formula, symmetry, system, theory, remark, result
gas-phase reaction InMe2(nBu) → InHMe2 + C4H8, -, C4H8: 1-butene, transition-state theory on ωB97M(2)//PBE0-D3(BJ), not checked against measurements, log10 of the high-pressure rate constant in s⁻¹ (200 °C) -3.7; log10 of the high-pressure rate constant in s⁻¹ (300 °C) -0.8; log10 of the high-pressure rate constant in s⁻¹ (400 °C) 1.2
amorphous Al₂O₃ surface with an OH density of 7.2 nm⁻², -, "reaction [C5H7O2]* + Ru(EtCp)2 → EtCp* + [C5H7O2]Ru(EtCp)* (Ru(EtCp)2 = bis(ethylcyclopentadienyl)ruthenium) at a full inhibitor layer of acetylacetone (enol) (bound by Hacac + OH* → C5H7O2* + H2O; 3.6 per nm²), less one molecule per cell,, 1.11 nm² surface unit cell, gas-phase pressure of 10 Pa", transition-state theory on rev-vdW-DF2//r²SCAN+rVV10, "not checked against measurements; from a constrained structure, not a true saddle; one patch of a glass that a learned potential made; the slab has a lower form; with estimated vibrations", log10 of the rate constant of the reaction from the adsorbed state in s⁻¹ (250 °C) -47.3
tetragonal (P42/nmc) ZrO2 with Ca on 3.12% of the cation sites and Mo on 3.12% of the cation sites, -, "stress-free, one quasi-random Zr30CaMoO64 cell", HSE06 on r²SCAN+rVV10 geometries, not checked against measurements, highest filled level relative to the polar Pca21 phase's (aligned at the anions) -0.17 eV; lowest empty level relative to the polar Pca21 phase's (aligned at the anions) 0.42 eV
"bare, unpassivated (110) GaAs", -, "surface Ga atom (bonded to 3 As, and to O of the adsorbate; 0.5 Å below the adsorbate-free surface's top heavy atom; one of 2 alike) beside the adsorbed product of the step MoO2Cl2 → MoO2Cl* + Cl*, θ = 0.74 nm⁻²", r²SCAN ΔSCF on r²SCAN+rVV10 geometries, "its lab check passed, but had no case like this; the product may have lower forms", core-level Ga 2p3/2 binding-energy shift (relative to the substrate's own line) 0.08 eV; initial-state part of the Ga 2p3/2 shift (relative to the substrate's own line) -0.20 eV; final-state (screening) part of the Ga 2p3/2 shift (relative to the substrate's own line) 0.28 eV
electron-impact ion-pair formation from gas-phase Au(C₂H₄) giving C₂H₄⁺ + Au⁻, -, -, B2GP-PLYP-D3(BJ)//ωB97X-D3(BJ), not checked against measurements, thermochemical threshold energy at 0 K 8.69 eV
wurtzite GaN, -, "technetium substituting for gallium, in its lowest form at each charge", DD-r²SCAN, not checked against measurements, lowest principal value of the elastic dipole (positive if it expands the crystal) (charge 0) 3.1 eV; middle principal value of the elastic dipole (positive if it expands the crystal) (charge 0) 6.1 eV; highest principal value of the elastic dipole (positive if it expands the crystal) (charge 0) 6.1 eV
"180° domain wall parallel to (314̄0) in ZnS (wurtzite, P6_3mc)", -, "stepped IDB* (a kink each 3½ cells), propagating through movement of those kinks", r²SCAN+rVV10, -, mean bond length of Zn (inside a domain) 2.326 Å; mean bond length of Zn (at the wall) 2.323 Å; mean bond length of Zn (at the moving wall's transition state) 2.320 Å
zinc-blende Si₀.₅Ge₀.₅, -, "Sn diffusing interstitially, an ordered alloy, path: the lowest for long-range travel, charge 0", PBEsol, a rival form or path lies close; not checked against measurements, migration volume (positive if pressure raises the barrier) -0.9 Å³; slope of the migration barrier with tensile biaxial strain in the (001) plane (minimum over orientations) -57 meV/%; slope of the migration barrier with tensile biaxial strain in the (001) plane (maximum over orientations) 40 meV/%; slope of the migration barrier with tensile strain under uniaxial stress along [110] (minimum over orientations) -112 meV/%; slope of the migration barrier with tensile strain under uniaxial stress along [110] (maximum over orientations) 75 meV/%
the gas-phase dissociative ionization e⁻ + BF2I → BFI + F⁺ + 2 e⁻, -, -, r²SCAN-D4//ωB97X-D3(BJ), not checked against measurements, thermochemical threshold energy at 0 K 24.45 eV
Si2ON2, Cmc21, Cr on Si's site, r²SCAN with HSE06 band edges, a charge may not be stable; a further charge may be stable; the carriers may be the host's own; this method missed its lab check, highest stable charge 2 e; lowest stable charge -4 e
La2RhIn8, P4/mmm, r2SCAN structure, LAK, -, "product ρλ of resistivity and mean free path (constant mean free path, along a) 14.6 ×10⁻¹⁶ Ω m²; product ρλ of resistivity and mean free path (constant mean free path, along c) 33.4 ×10⁻¹⁶ Ω m²; product ρλ of resistivity and mean free path (constant mean free path, from the conductivity's mean over directions) 18.0 ×10⁻¹⁶ Ω m²"
"bare, unpassivated (110) RuAl", -, "Cl atom (in ClSi; bonded to Si) of reacted Si2Cl6 (split into Cl3Si2 (on Ru) and 3 × Cl (on Al and Ru)), θ = 1.00 nm⁻²", PBEsol ΔSCF on r²SCAN+rVV10 geometries, not checked against measurements; other products may be lower, "core-level Cl 2p3/2 binding-energy shift (relative to Cl bonded to Si in gaseous Si2Cl6, after adding the adsorbate-free surface's work function) -2.20 eV"